Simulation summary

DFT-r2SCAN run on amorphous oxide of In and Zn in the atomic ratio 1:5, Zn atom (bonded to 4 O at 1.86 to 2.03 Å), quenched structure 2, no defects (remark: such values missed their lab check; a learned potential made the glass; the sign means little, as η is near 1) finished: quadrupole coupling C_Q of ⁶⁷Zn = -18.8 MHz, field-gradient asymmetry η = 0.94
DFT-r2SCAN run on amorphous InGaZnO4 of low density (5.53 g/cm³), Zn atom (bonded to 3 O at 1.88 to 2.00 Å), defect-free, quenched sample 5 (remark: such values missed their lab check; a learned potential made the glass) finished: quadrupole coupling C_Q of ⁶⁷Zn = 48.2 MHz, field-gradient asymmetry η = 0.67
HSE06 on r²SCAN geometries run on amorphous oxide of In and Zn in the atomic ratio 2:1, Zn atom (bonded to 4 O; 2.74 Å from the defect) at interstitial H (charge -1; as H on metal; nearest metals Zn at 1.7 Å, In at 2.0 Å, Zn at 2.7 Å, In at 2.8 Å and In at 3.2 Å) (remark: such values missed their lab check; a learned potential made the glass; usually not the lowest form at this charge) finished: quadrupole coupling C_Q of ⁶⁷Zn = 33.1 MHz
LAK on r²SCAN geometries run on amorphous oxide of In and Zn in the atomic ratio 1:3, Zn atom (bonded to 4 O; 2.39 Å from the defect) at interstitial H (charge -1; as a hydroxyl; nearest metals Zn at 2.3 Å, Zn at 2.3 Å, Zn at 2.4 Å, Zn at 2.5 Å and Zn at 2.7 Å) (remark: such values missed their lab check; a learned potential made the glass; it may ionize in a larger cell; metals trap two of the electrons, and in HSE06 such forms are almost never as stable as charge +1; includes a lasting rearrangement of the glass) finished: quadrupole coupling C_Q of ⁶⁷Zn = 15.2 MHz
DFT-r2SCAN run on amorphous multicomponent oxide with In, Ga and Zn cations in a mole ratio of 1:3:6, Zn atom (bonded to 4 O; 2.64 Å from the defect) at interstitial H (charge +1; as a hydroxyl; nearest metals Zn at 2.4 Å, Zn at 2.5 Å, Zn at 2.5 Å, Zn at 2.6 Å and Ga at 2.8 Å) (remark: such values missed their lab check; a learned potential made the glass) finished: quadrupole coupling C_Q of ⁶⁷Zn = 28.5 MHz, field-gradient asymmetry η = 0.53
DFT-r2SCAN run on amorphous oxide of Ga and Zn in the atomic ratio 1:2, Zn atom (bonded to 4 O at 1.91 to 2.18 Å), quenched structure 1, no defects (remark: such values missed their lab check; a learned potential made the glass) finished: quadrupole coupling C_Q of ⁶⁷Zn = 25.4 MHz, field-gradient asymmetry η = 0.51
DFT-r2SCAN run on amorphous multicomponent oxide with In, Ga and Zn cations in a mole ratio of 2:1:2, Zn atom (neighbours O at 1.94, 1.99 and 2.05 Å; H at 1.59 Å; nearest metal Zn at 3.02 Å; 1.59 Å from the defect) at interstitial H (charge -1; as H on metal; nearest metals Zn at 1.6 Å, Zn at 1.7 Å, Ga at 2.8 Å, Zn at 3.3 Å and Ga at 3.3 Å) (remark: such values missed their lab check; a learned potential made the glass; usually not the lowest form at this charge) finished: quadrupole coupling C_Q of ⁶⁷Zn = 18.9 MHz, field-gradient asymmetry η = 0.63
r²SCAN with semicore states run on amorphous oxide of In and Zn in the atomic ratio 1:2, Zn atom (bonded to 4 O at 1.91 to 2.02 Å) (the higher in coupling of 2 such), quenched structure 1, no defects (remark: such values missed their lab check; a learned potential made the glass) finished: quadrupole coupling C_Q of ⁶⁷Zn = 31.7 MHz
LAK on r²SCAN geometries run on amorphous In-Ga-Zn oxide (In:Ga:Zn = 2:1:1), Zn atom (bonded to 4 O; 3.92 Å from the defect) at interstitial H (charge -1; as H on metal; nearest metals Ga at 1.6 Å, In at 2.1 Å, Ga at 2.9 Å, Ga at 3.3 Å and Ga at 3.7 Å) (remark: such values missed their lab check; a learned potential made the glass; usually not the lowest form at this charge; includes a lasting rearrangement of the glass) finished: quadrupole coupling C_Q of ⁶⁷Zn = 20.7 MHz
LAK on r²SCAN geometries run on amorphous multicomponent oxide with In, Ga and Zn cations in a mole ratio of 1:2:1, Zn atom (bonded to 4 O; 3.62 Å from the defect) at an O vacancy (charge +2; the missing O was bonded to 3 Ga; nearest metals Ga at 2.5 Å, Ga at 2.6 Å, Ga at 2.8 Å, Zn at 3.5 Å and Ga at 3.6 Å) (remark: such values missed their lab check; a learned potential made the glass; includes a lasting rearrangement of the glass) finished: quadrupole coupling C_Q of ⁶⁷Zn = 11.0 MHz
HSE06 on r²SCAN geometries run on amorphous multicomponent oxide with In, Ga and Zn cations in a mole ratio of 1:1:4, Zn atom (bonded to 4 O at 1.84 to 2.02 Å), quenched structure 3, no defects (remark: such values missed their lab check; a learned potential made the glass) finished: quadrupole coupling C_Q of ⁶⁷Zn = 25.9 MHz
HSE06 on r²SCAN geometries run on amorphous In-Ga-Zn oxide (In:Ga:Zn = 5:1:6), Zn atom (bonded to 4 O at 1.93 to 2.03 Å), defect-free, quenched sample 1 (remark: such values missed their lab check; a learned potential made the glass) finished: quadrupole coupling C_Q of ⁶⁷Zn = -14.4 MHz
DFT-r2SCAN run on amorphous In-Ga-Zn oxide (In:Ga:Zn = 1:1:2), Zn atom (bonded to 4 O; 3.95 Å from the defect) at an O vacancy (charge +2; the missing O was bonded to 3 In and 1 Zn; nearest metals In at 2.1 Å, In at 2.2 Å, Zn at 2.4 Å, In at 2.8 Å and Zn at 3.5 Å) (remark: such values missed their lab check; a learned potential made the glass; includes a lasting rearrangement of the glass) finished: quadrupole coupling C_Q of ⁶⁷Zn = 18.8 MHz, field-gradient asymmetry η = 0.76
LAK on r²SCAN geometries run on amorphous multicomponent oxide with In, Ga and Zn cations in a mole ratio of 1:3:2, Zn atom (bonded to 4 O; 3.38 Å from the defect) at interstitial H (charge -1; as H on metal; nearest metals Ga at 1.6 Å, Ga at 2.5 Å, Zn at 2.8 Å, Zn at 2.9 Å and Zn at 3.4 Å) (remark: such values missed their lab check; a learned potential made the glass; usually not the lowest form at this charge; includes a lasting rearrangement of the glass) finished: quadrupole coupling C_Q of ⁶⁷Zn = -18.5 MHz
HSE06 on r²SCAN geometries run on amorphous multicomponent oxide with In, Ga and Zn cations in a mole ratio of 5:1:3, Zn atom (bonded to 5 O at 1.98 to 2.08 Å), quenched structure 4, no defects (remark: such values missed their lab check; a learned potential made the glass) finished: quadrupole coupling C_Q of ⁶⁷Zn = 21.8 MHz
DFT-r2SCAN run on amorphous oxide of Ga and Zn in the atomic ratio 5:1, Zn atom (bonded to 5 O; 3.85 Å from the defect) at an O vacancy holding one H (charge +1; as H on metal; the missing O was bonded to 3 Ga; nearest metals Ga at 2.0 Å, Ga at 2.4 Å, Ga at 2.5 Å, Ga at 3.1 Å and Zn at 3.5 Å) (remark: such values missed their lab check; a learned potential made the glass) finished: quadrupole coupling C_Q of ⁶⁷Zn = -9.7 MHz, field-gradient asymmetry η = 0.83